Calculated properties

Ta<sub>2</sub>CrIr (P4/mmm), -3.6% biaxial strain in the (001) plane
functional: PBEsol
lowest optical phonon at the zone centre (negative if imaginary): 104.7 cm⁻¹

Pb<sub>2</sub>SrS<sub>3</sub> (Immm)
functional: PBEsol
lowest optical phonon at the zone centre (negative if imaginary): 49.07 cm⁻¹
mean electronic relative permittivity: 10.60
long-wavelength refractive index (mean over directions): 3.255

K2SnBrI3 (Immm)
functional: LDA
lowest optical phonon at the zone centre (negative if imaginary): -52.12 cm⁻¹

CaF2 (P-62m)
functional: PBEsol
lowest optical phonon at the zone centre (negative if imaginary): 71.90 cm⁻¹
mean electronic relative permittivity: 2.510
long-wavelength refractive index (mean over directions): 1.584
birefringence (extraordinary less ordinary index): -0.017
experimental value: CaF2 (Fm-3m): electronic permittivity = 2.056 (at visible frequencies), refractive index = 1.434 (average index), size of the birefringence = 0.0025 (evaporated film, from columnar microstructure, optic axis normal to film)

Ta<sub>3</sub>RuCd<sub>2</sub> (P4/mmm)
functional: r²SCAN
lowest optical phonon at the zone centre (negative if imaginary): 57.67 cm⁻¹

Sr4Zn (Pm-3m)
functional: WC
lowest optical phonon at the zone centre (negative if imaginary): 26.22 cm⁻¹

MgZn<sub>4</sub>Se<sub>2</sub>Te<sub>3</sub> (R3m)
functional: PBEsol
lowest optical phonon at the zone centre (negative if imaginary): 26.10 cm⁻¹

silver aluminum diselenide (P3m1)
functional: PBEsol
lowest optical phonon at the zone centre (negative if imaginary): 52.58 cm⁻¹

In4GaN5 (Imm2)
functional: PBEsol
lowest optical phonon at the zone centre (negative if imaginary): 75.88 cm⁻¹

Zr3CuZn2 (P4/mmm)
functional: MACE-MPA-0 (machine-learned potential)
lowest optical phonon at the zone centre (negative if imaginary): 86.69 cm⁻¹

Ba<sub>4</sub>Tl<sub>3</sub>InBi<sub>4</sub> (Cm)
functional: r²SCAN
lowest optical phonon at the zone centre (negative if imaginary): 33.56 cm⁻¹

BaSr<sub>3</sub>Hg<sub>4</sub>In<sub>4</sub> (Pm), on the lattice of BaSr3Zn4In4
functional: PET-OMat-S (machine-learned potential)
lowest optical phonon at the zone centre (negative if imaginary): 35.90 cm⁻¹